{"compound": "orthorhombic SiS2(010)/monoclinic Ba2ZnO3(001)", "method": "r2SCAN+rVV10", "work of separation [J/m²]": 0.252, "shortest distance across [Å]": 2.96, "interface dipole [eV]": 0.239}
{"compound": "orthorhombic CaNb2O4(100)/cubic BeTe(110)", "method": "r2SCAN+rVV10", "work of separation [J/m²]": 0.838, "shortest distance across [Å]": 2.53, "interface dipole [eV]": 0.0235}
{"compound": "P42/mnm RuO2(110) on Fm-3m TiC(100)", "method": "r2SCAN+rVV10", "work of separation [J/m²]": 2.70, "shortest distance across [Å]": 1.41, "contact potential [eV]": 0.912}
{"compound": "cubic PtIn2(111)/tetragonal Ba2ZnN2(101), fit 2", "method": "r2SCAN+rVV10", "remark": "this method failed a lab check: work of separation", "work of separation [J/m²]": 1.09}
{"compound": "Sb(0001)/Ta-terminated tungsten carbide-type TaN(10−12) interface", "method": "r2SCAN+rVV10", "work of separation [J/m²]": 2.23, "contact angle [degrees]": 0, "spacing [Å]": 1.89}
{"compound": "orthorhombic Pd3Te2(110)/trigonal La2O3(0001)", "method": "r2SCAN+rVV10", "remark": "this method failed a lab check: work of separation", "work of separation [J/m²]": 0.830}
{"compound": "I4/mmm Ca4As2O(001) on P-421m BaSe3(001)", "method": "r2SCAN+rVV10", "work of separation [J/m²]": 0.993, "shortest distance across [Å]": 2.44, "interface dipole [eV]": -2.00}
{"compound": "cubic Cu(100)/orthorhombic Ca2Si(011), fit 3", "method": "r2SCAN+rVV10", "remark": "this method failed a lab check: work of separation", "work of separation [J/m²]": 1.88}
{"compound": "orthorhombic Cu2HgSiSe4(110)/hexagonal Zr2N2S(0001)", "method": "r2SCAN+rVV10", "work of separation [J/m²]": 0.438, "shortest distance across [Å]": 1.95, "interface dipole [eV]": 0.159}
{"compound": "cubic Cs(110)/hexagonal Hf(10-10)", "method": "r2SCAN+rVV10", "work of separation [J/m²]": 0.821, "shortest distance across [Å]": 3.88, "contact potential [eV]": -1.82}
{"compound": "Fddd Ag2SO4(011) on P31c Ge3N4(10-10)", "method": "r2SCAN+rVV10", "work of separation [J/m²]": 1.70, "shortest distance across [Å]": 1.84, "interface dipole [eV]": -0.0782}
{"compound": "cubic Ta(110)/hexagonal YSi2(10-11), fit 3", "method": "r2SCAN+rVV10", "work of separation [J/m²]": 3.72, "shortest distance across [Å]": 2.51, "contact potential [eV]": 0.852}
{"compound": "Pnma TiSi(001) on Fm-3m Al(111)", "method": "r2SCAN+rVV10", "work of separation [J/m²]": 2.34, "shortest distance across [Å]": 2.49, "contact potential [eV]": -0.146}
{"compound": "TiAl(101)/Ti-terminated Ti2AlN(0001) interface", "method": "r2SCAN+rVV10", "work of separation [J/m²]": 4.16, "work of adhesion (at most twice the metal's surface energy) [J/m²]": 4.09, "contact angle [degrees]": 0, "spacing [Å]": 2.34}
{"compound": "Au(001)/polar orthorhombic hafnia-type ZrO2(100) interface", "method": "r2SCAN+rVV10", "remark": "this method failed a lab check: a work of adhesion's change between two substrates", "work of separation [J/m²]": 0.660, "work of adhesion (at most twice the metal's surface energy) [J/m²]": 0.664, "contact angle [degrees]": 122}
{"compound": "rhombohedral Y2C(0001)/cubic Cu(110)", "method": "r2SCAN+rVV10", "work of separation [J/m²]": 2.74, "shortest distance across [Å]": 2.64, "contact potential [eV]": -0.501}